Simulation summary

When gold beryllium antimonide (AuBeSb) (P63mc, No. 186) is calculated with PBEsol+D3(BJ), the V/N is 18.7 A^3/atom.

We ran DFT-PBE on a two-dimensional structure of InSbSe3 (remark: doubtful) and found that its electron affinity is 4.28 eV.

When a sheet of RbF is calculated with hybrid DFT (HSE06), the electron affinity is 0.85 eV.

When Sc7InN8 (R-3m) (+1.12% shear strain between [0001] and [1-100]) is calculated with DFT-PBE, the E(ε) − E(0) is 0.560 meV/atom and the shear stress τ is 1.372 GPa.

When NiCu intermetallic (Cmmm, No. 65) (at p = 3 GPa) is calculated with WC (remark: doubtful), the mean density of states in a window of roughly ±0.2 eV centred on EF is 0.864 states/eV per atom.

We ran DFT (LDA) on Sn3Ge5Se7Te (Pm, No. 6) and found that its directional harmonic mean hole mass ⟨1/mh*⟩⁻¹ is 0.274 m₀, its VRH shear modulus G is 20.86 GPa, its modulus of elasticity (Hill average) is 52.67 GPa and its Poisson's ratio (Hill) is 0.263.

When Sc2InGaO6 (P-3m1) (+0.75% uniaxial strain along [0001]) is calculated with r²SCANh, the computed direct band gap is 3.337 eV.

We ran DFT-PBEsol on CoAg2Al intermetallic (P3m1, No. 156) and found that its lattice constant a is 2.802 angstrom, its unit cell dimension c is 8.572 angstrom, its crystal density is 8.594 g/cm3, its avg. NN distance rNN is 2.564 angstrom, its shortest Al–neighbor distance in the first coordination shell is 2.405 angstrom and its maximum first-shell bond length around aluminum is 2.405 angstrom.

When potassium silver sulfide (K5AgS3) (P-62m, No. 189) (cell parameters taken from K5AgSe3) is calculated with r²SCAN+rVV10, the CBM effective mass is 0.33 m₀.

When a two-dimensional structure of MoSTe is calculated with HSEsol (remark: doubtful: the step to a band edge, which was taken from another method's bands, may not hold here), the computed direct band gap is 0.417 eV.

We ran LDA (VWN) on VMoGeSi3 (Amm2, No. 38) (at p = 4.5 GPa) and found that its mean density of states in a window of roughly ±0.2 eV centred on EF is 0.364 states/eV per atom.

We ran LDA (VWN) on In2SeS (P-6m2, No. 187) (remark: doubtful: the gap is so narrow that the bands may be inverted) and found that its directional harmonic mean hole mass ⟨1/mh*⟩⁻¹ is 0.105 m₀.

When magnesium copper phosphide (MgCuP) (P-62m, No. 189) is calculated with PET-OMat-S (machine-learned potential) (remark: without LO-TO splitting), the ω_max(Γ) is 320 cm-1.

When VSn2S2Se4 (Cm) (+2.25% biaxial strain in the (001) plane) is calculated with PBE+D3(BJ), the lattice constant a is 20.02 angstrom, the lattice parameter b is 3.723 angstrom, the unit cell dimension c is 5.515 angstrom, the crystal density is 5.401 g/cm3, the avg. NN distance rNN is 2.558 angstrom and the shortest V–neighbor distance in the first coordination shell is 2.349 angstrom.

When NbMoS3Se (P3m1, No. 156) is calculated with GFN1-xTB (tight binding) (remark: doubtful: it relaxed to a cell whose proportions differ from the given one's by over 8%; without LO-TO splitting), the ω_max(Γ) is 389 cm-1.

When In4NSb3 (P-4m2) is calculated with DFT-PBEsol (remark: without LO-TO splitting), the ω_max(Γ) is 293 cm-1.

We ran hybrid DFT (HSE06) on titanium platinum silicide (TiPtSi) (F-43m, No. 216) and found that its computed electronic band gap is 1.71 eV.

When indium copper oxide (InCu3O2) (P2, No. 3) (under biaxial strain of +3.6% in the (001) plane) is calculated with DFT-PBE, the E(ε) − E(0) is 3.123 meV/atom and the half-trace of the in-plane stress tensor (compression negative) is 0.997 GPa.

When a two-dimensional structure of CuClBr (cell parameters taken from NiClBr) is calculated with DFT-PBE (remark: doubtful), the work function is 6.00 eV.

We ran DFT (LDA) on PbHfCl6 (Pmma) (remark: doubtful) and found that its mean density of states in a window of roughly ±0.4 eV centred on EF is 0.275 states/eV per atom.

When Fe2CoNi2 intermetallic (I4mm, No. 107) is calculated with PW91, the mean density of states in a window of roughly ±0.2 eV centred on EF is 0.943 states/eV per atom, the degree of spin polarisation around EF is -48.90 % and the maximum spin magnetic moment on a single atom is 2.426 Bohr magnetons.

We ran WC on platinum molybdenum telluride (PtMoTe4) (P-3m1, No. 164) (remark: doubtful) and found that its mean density of states in a window of roughly ±0.2 eV centred on EF is 0.511 states/eV per atom.

When a sheet of NbSnS4 is calculated with PW91+SOC (remark: doubtful: it includes the strain energy of another functional's geometry), the E_form is -0.49 eV/atom.

We ran PET-MAD-S 1.6 (machine-learned potential) on Ge2SbBiTe5 (P3m1) (remark: doubtful: it includes the strain energy of another functional's geometry) and found that its E_form is -0.13 eV/atom.

We ran vdW-DF-cx on SnSTe (P3m1) (at 6 GPa) and found that its mean density of states in a window of roughly ±0.4 eV centred on EF is 0.402 states/eV per atom.

When lanthanum lutetium scandium oxide (LaLuSc2O6) (R3, No. 146) is calculated with DFT-PBE (remark: doubtful: it includes the strain energy of another functional's geometry), the E_form is -3.40 eV/atom.

We ran DFT (LDA) on GdLaPd4 intermetallic (F-43m, No. 216) (under biaxial strain of +2% in the (001) plane) and found that its magnetic moment is 1.16 μB/atom.

We ran PBE+D3(BJ) on Sb2AlP2As (Cm, No. 8) and found that its crystal density is 4.230 g/cm3, its avg. NN distance rNN is 2.474 angstrom, its lattice constant a is 17.43 angstrom, its lattice parameter b is 3.808 angstrom, its unit cell dimension c is 9.649 angstrom and its angle between the a and c axes of the conventional cell is 92.85 °.

We ran DFT (r2SCAN) on cesium bismuth rhenium oxide (CsBiRe2O8) (P-3m1, No. 164) (under biaxial strain of +1.5% in the (0001) plane) and found that its mean density of states in a window of roughly ±0.4 eV centred on EF is 0.502 states/eV per atom, its E(ε) − E(0) is 1.346 meV/atom and its half-trace of the in-plane stress tensor (compression negative) is 0.720 GPa.

When tungsten molybdenum telluride (WMoTe4) (P3m1, No. 156) is calculated with PET-OMAD-S (machine-learned potential) (remark: doubtful: it includes the strain energy of another functional's geometry), the E_form is -0.15 eV/atom.

We ran DFT (LDA) on magnesium selenide (MgSe2) (I4/mmm, No. 139) and found that its lowest zone-centre optic mode frequency (negative when imaginary) is -107.4 cm-1.

When Ge2SiN4 (R3m, No. 160) (under biaxial strain of -1.5% in the (0001) plane) is calculated with PBE0@PBE, the computed direct band gap is 3.792 eV.